| Formula | Space group | System | Theory | Remark | Result |
|---|---|---|---|---|---|
| a-In–Ga–Zn–O with cation ratio In:Ga:Zn = 2:1:3 | - | Zn atom (bonded to 5 O; to 6 O without the defect; 2.51 Å from the defect) at an O vacancy (charge +2; the missing O was bonded to 2 In and 2 Zn; nearest metals Zn at 2.5 Å, Zn at 2.5 Å, In at 2.5 Å, In at 3.0 Å and Zn at 3.1 Å) | HSE06 on r2SCAN geometries | such values missed their lab check; a learned potential made the glass | C_Q(⁶⁷Zn) 21.1 MHz |
| Mo-Zn compound MoZn6 | Fm-3m | - | rev-vdW-DF2 | - | ω_max (no LO–TO splitting) 240 1/cm; ZPE 0.027 eV per atom; phonon entropy at 298 K per mole of formula units 256.1 J/(mol K) |
| polar orthorhombic (Pca21) Hf0.5Zr0.5O2 | - | (101) film at +2% biaxial strain, one quasi-random Hf16Zr16O64 cell, single domain, axis 1 the long one and 3 along the polarization as counted from fluorite | LDA | not checked against measurements | piezoelectric tensor element e33 -1.54 C/m2; piezoelectric tensor element e31 -1.72 C/m2; piezoelectric tensor element e32 -1.46 C/m2; piezoelectric tensor element e15 -0.21 C/m2; piezoelectric tensor element e24 0.83 C/m2 |
| a-In–Ga–Zn–O with cation ratio In:Ga:Zn = 4:2:3 | - | Zn atom (neighbours O at 1.90, 2.00, 2.02 and 2.05 Å; nearest metal Zn at 2.91 Å; 2.43 Å from the defect) at interstitial H (charge +1; as a hydroxyl; nearest metals Zn at 2.3 Å, Zn at 2.4 Å, Zn at 2.8 Å, In at 2.9 Å and Zn at 2.9 Å) | HSE06 on r2SCAN geometries | such values missed their lab check; a learned potential made the glass | C_Q(⁶⁷Zn) 21.1 MHz; η (EFG) 0.55 |
| Sr-Cu-Sn compound SrCu2Sn2 | C2/m | relaxed using the r2SCAN functional, b the shortest axis and a the longest | LAK + Boltzmann transport with a constant relaxation time | the same calculation in r2SCAN missed its lab check on Hall coefficients for a constant mean free path | direction-averaged initial slope dρ_H/dB of the ordinary Hall resistivity at 295 K (negative if electron-like) 1.67 ×10⁻¹⁰ m³/C |
| CoAl (cobalt monoaluminide) | Pm-3m | freestanding 1.27-nm-diameter nanowire oriented along the [100] direction, 32-atom Al16Co16 repeat unit, axial transport at 300 K | PBEsol | not checked against measurements | Sharvin conductance 10.0 G₀; conductance per unit cross-section in the ballistic limit 0.610 ×10¹⁵ S/m²; ballistic conductance per unit area normalised by its bulk value 1.25; σ/σ_bulk in the constant relaxation time approximation with τ = τ_bulk 0.848; majority-spin ballistic conductance fraction G_maj/(G_maj + G_min) 54 % |
| a-InGaZnO4 (cooling rate 270 K/ps) | - | O atom (bonded to 3 In and 1 Zn; 3.90 Å from the defect) at interstitial H (charge +1; as a hydroxyl; nearest metals Zn at 2.6 Å, Zn at 2.6 Å, Zn at 2.7 Å, In at 2.9 Å and Ga at 3.1 Å) | r2SCAN | such values missed their lab check; a learned potential made the glass | nuclear quadrupole coupling constant C_Q of ¹⁷O -3.11 MHz; η (EFG) 0.23 |
| amorphous Al2O3 with 7.2 OH per 100 Å² of surface | - | reaction C2H5S* → C2H4 + S* + H* at a full inhibitor layer of ethanethiol (bound by EtSH + OH* → C2H5S* + H2O; 4.5 per nm²), 1.11 nm² supercell | ωB97M-V//r2SCAN+rVV10 | r2SCAN+rVV10 missed its lab check on layers' densities and losses; one patch of a glass that a learned potential made; the slab has a lower form | energy barrier 2.53 eV; energy of reaction to the adsorbed products 1.75 eV; ΔEr (gaseous product desorbed) 1.97 eV; energy cost of desorbing the volatile by-product 0.21 eV |
| A-type lanthanum(III) oxide | - | zinc substituting for lanthanum (Zn_La), total spin moment of 2 μB in the +1 charge state and 1 μB in the 0 charge state | HSE06 + one-dimensional multiphonon theory | the same atoms are lower as another defect; the host also self-traps holes; from an extrapolated curve; such values missed their lab check badly, and real capture can be far faster | direct nonradiative multiphonon hole capture cross section at T = 300 K, initial charge state 0 1.1e-15 cm²; direct nonradiative multiphonon hole capture cross section at T = 150 K, initial charge state 0 1.3e-15 cm²; direct nonradiative multiphonon hole capture cross section at T = 450 K, initial charge state 0 1e-15 cm²; direct multiphonon rate coefficient for hole capture at T = 300 K into the defect with initial charge q = 0 8.8e-09 cm³/s; local Arrhenius activation energy of the cross-section for capturing a hole at charge 0, near 300 K -0.01 eV |
| BHCl* dissociation to BH* + Cl* at the (111) surface of nickel | - | - | harmonic transition-state theory on RPBE//rev-vdW-DF2 | the saddle has no imaginary mode on a rigid slab | log₁₀ of the forward rate constant kf (s⁻¹) at 200 °C 5.7; log₁₀ of the forward rate constant kf (s⁻¹) at 300 °C 6.9; log₁₀ of the forward rate constant kf (s⁻¹) at 400 °C 7.7; log10 kb (s⁻¹ per site, unit coverages) at 300 °C 6.9 |
| iPrOH adsorbed on amorphous Si3N4 with 4.3 NH2 and 4.3 NH per nm² | - | molecular adsorption, coverage 0.86 nm⁻² | ωB97M-V//r2SCAN+rVV10 | not checked against measurements; one small patch, and a learned potential made the glass; the surface is metastable, as it has a lower form | adsorption energy, defined as E(adsorbate/surface) − E(surface) − E(free adsorbate) -0.88 eV |
| isolated neutral Co–As atom pair | - | Φ = V/VC, with VC the bare-nucleus Coulomb repulsion, lowest electronic state found | scalar-relativistic r2SCAN | not checked against measurements; r2SCAN's free Co atom has a configuration that isn't the lowest in CCSD(T) | screening function at an interatomic distance of 1.5 Å 0.000735; screening function at an interatomic distance of 1.6 Å 0.000342; screening function at an interatomic distance of 1.8 Å -0.000136; screening function at an interatomic distance of 2 Å -0.000342 |